DFT results

* N2 Nb1 V1 [#26]: r2SCAN+D3(BJ)+SOC N(E) within ~0.2 eV of EF 0.122 states/eV per atom
* Al1 As1 Ga2 Sb2 [#119]: LDA N(E) within ~0.2 eV of EF 0.365 states/eV per atom
* Co2C (dicobalt carbide) [#58], [100] axis strained uniaxially by +2.4%: r2SCAN+rVV10 N(E) within ~0.2 eV of EF 0.945 states/eV per atom, ΔE vs. the undeformed cell 3.570 meV per atom, uniaxial normal stress (compression negative) 5.525 GPa
* ordered Sn0.6Ge0.4 [#44], under an applied pressure of 0.5 GPa: r²SCAN N(E) within ~0.2 eV of EF 0.062 states/eV per atom
* B19 WIr [Pmma], +1.6% biaxial strain in the (001) plane: HSE06 N(E) within ~0.2 eV of EF 0.484 states/eV per atom, Fermi-surface average of vF 6.353 10⁵ m/s, ΔE vs. the undeformed cell 18.76 meV per atom, mean in-plane stress (negative in compression) 12.31 GPa
* Si1 Ta1 Zr1 [#69]: PBEsol N(E) within ~0.2 eV of EF 0.544 states/eV per atom, shear modulus (VRH average) 117.2 GPa, E_VRH 287.8 GPa, Drude ħω_p (rms average over x, y and z) 3.990 eV, ρ0λ averaged over transport directions 14.15 10⁻¹⁶ Ω m², structural energy difference relative to the P4/nmm form 30.40 meV per atom
* Au1 Ba2 Sr1 [#123]: r²SCAN N(E) within ~0.2 eV of EF 1.007 states/eV per atom, Fermi-surface average of vF 3.391 10⁵ m/s, Drude ħω_p (rms average over x, y and z) 2.908 eV, intraband plasma frequency ωp (E ∥ ab) 2.899 eV, c-axis unscreened plasma energy 2.926 eV, ρ0λ averaged over transport directions 24.60 10⁻¹⁶ Ω m²
* Fe1 Ge1 Rh1 Ru1 [#216]: HSE06 N(E) within ~0.2 eV of EF 0.267 states/eV per atom, near-EF spin polarization 40.49 %, max. atomic spin moment ms 3.616 μ_B